[r2SCAN shifted to the HSE06 gap] orthorhombic BaB₅O₇F₃ (No. 36): refractive index at long wavelengths = 1.52, electronic permittivity = 2.30, refractive index at 589 nm = 1.53, birefringence at long wavelengths = 0.062, birefringence at 589 nm = 0.064, Abbe number = 96
[r2SCAN] MnPd6Cu (P4/mmm): nearest neighbours (Pd–Cu) = 2.72 Å, nearest neighbours (Pd–Pd) = 2.72 Å, nearest neighbours (Mn–Pd) = 2.74 Å
[r2SCAN] cubic Y₁₂MgNi₆ (No. 204): field gradient Vzz (Y) = -3.21 ×10²¹ V/m², field gradient's asymmetry (Y) = 0.51, field gradient Vzz (Mg) = 0.00 ×10²¹ V/m², field gradient Vzz (Ni) = 5.54 ×10²¹ V/m², field gradient's asymmetry (Ni) = 0.92, quadrupole coupling size (Ni) = 21.7 MHz
[r2SCAN] rhombohedral K₂PtNp₃O₁₂ (No. 166): electron mass (in the ab plane) = 3.1 m_e, electron mass (along c) = 1.4 m_e
[r2SCAN+rVV10] rhombohedral PdPt₃S₈ (No. 166): formation energy = -0.39 eV/atom
[r2SCAN+rVV10] cubic Sr₆Si₂NF (No. 225): bulk over shear modulus = 1.23, longitudinal sound speed = 4.95 km/s, transverse sound speed = 3.09 km/s, mean sound speed = 3.40 km/s, Debye temperature = 341 K, minimum lattice thermal conductivity = 0.70 W/(m K)
[r2SCAN] cubic CrFeAs (No. 216): formation energy = -0.04 eV/atom
[r2SCAN] tetragonal FeCoNi₂ (No. 139): interband ε2 (0.5 eV) = 12, interband ε2 (0.75 eV) = 12, interband ε2 (1 eV) = 24, interband ε2 (1.25 eV) = 32, interband ε2 (1.5 eV) = 34, interband ε2 (2 eV) = 30
[r2SCAN] tetragonal LaNi₂AsP (No. 129): states at the Fermi level per eV per atom of its element (La 5d) = 0.28, states at the Fermi level per eV per atom of its element (La 4f) = 0.062, states at the Fermi level per eV per atom of its element (Ni 3d) = 0.48, states at the Fermi level per eV per atom of its element (As 4s) = 0.022, states at the Fermi level per eV per atom of its element (As 4p) = 0.18, states at the Fermi level per eV per atom of its element (P 3p) = 0.28
[r2SCAN] Mn2Ir6B (Fm-3m), 193Ir Mössbauer spectrum: isomer shift against Ir metal (Ir) = 0.06 mm/s
[r2SCAN] P-phase sodium niobate: electron mass (along c) = 0.38 m_e, electron mass (along b) = 0.94 m_e, electron mass (along a) = 0.98 m_e
[HSE06] triclinic Mg₂HfVO₆ (No. 1): computed band gap = 2.91 eV
[r2SCAN+rVV10] monoclinic KSbI₄ (No. 12): volume = 42.5 Å³/atom
[r2SCAN] Ta2ZnAl3 (P63/mmc): plasma frequency = 3.81 eV, rms Fermi velocity = 5.50 ×10⁵ m/s, resistivity times mean free path = 19.5 ×10⁻¹⁶ Ω m², lowest plasma frequency = 3.56 eV, highest plasma frequency = 4.26 eV, resistivity times mean free path along best axis = 16.8 ×10⁻¹⁶ Ω m²
[r2SCAN] hexagonal LuAl₃C₃ (No. 194): electron mass (in the ab plane) = 0.25 m_e, electron mass (along c) = 0.61 m_e
[r2SCAN] tetragonal PrIrIn₅ (No. 123): plasma frequency = 4.78 eV, rms Fermi velocity = 8.71 ×10⁵ m/s, resistivity times mean free path = 19.3 ×10⁻¹⁶ Ω m², lowest plasma frequency = 4.11 eV, highest plasma frequency = 5.08 eV, resistivity times mean free path along best axis = 17.1 ×10⁻¹⁶ Ω m²
[r2SCAN+rVV10] tetragonal Fr₂HgCl₂F₂ (No. 139): field gradient Vzz (Fr) = 10.7 ×10²¹ V/m², field gradient's asymmetry (Fr) = 0.00, field gradient Vzz (Cl) = 15.2 ×10²¹ V/m², field gradient's asymmetry (Cl) = 0.00, quadrupole coupling size (Cl) = 30.0 MHz, highest NQR line (Cl) = 15.0 MHz
[r2SCAN] rhombohedral Yb₂Ni₇ (No. 166): nearest neighbours (Ni–Ni) = 2.39 Å, nearest neighbours (Yb–Ni) = 2.81 Å
[r2SCAN] monoclinic Ba₄Ag₂O (No. 11): mean Bader basin volume (Ba) = 37.7 Å³, mean Bader basin volume (Ag) = 54.7 Å³, mean Bader basin volume (O) = 18.5 Å³
[r2SCAN] Zr2Pd4Au3 (C2/m): interband ε2 (0.5 eV) = 60, interband ε2 (0.75 eV) = 28, interband ε2 (1 eV) = 20, interband ε2 (1.25 eV) = 17, interband ε2 (1.5 eV) = 19, interband ε2 (2 eV) = 21
[r2SCAN] monoclinic Ca₂LaRhO₆ (No. 14): site moments (Rh) = 0.97 μB
[r2SCAN+U] monoclinic SrCrF₄ (No. 15): electrons per atom (filled shells, Cr 3d) = 4.3, band centre from the valence band top (filled shells, Cr 3d) = -1.17 eV, electrons per atom (filled shells, F 2p) = 5.7, band centre from the valence band top (filled shells, F 2p) = -5.24 eV
[HSE06] tetragonal KGe₂Cl₅ (No. 140): computed least direct gap = 3.62 eV, computed band gap with spin-orbit coupling = 3.49 eV
[r2SCAN] tetragonal Na₂Fe₂OSe₂ (No. 139): electron density of states mass = 3.3 m_e, effective density of conduction states at 300 K = 1.5e+20 per cm³, distance to the next conduction band of its spin = 0.50 eV, hole mass = 5.5 m_e, hole density of states mass = 7.4 m_e, effective density of valence states at 300 K = 5.1e+20 per cm³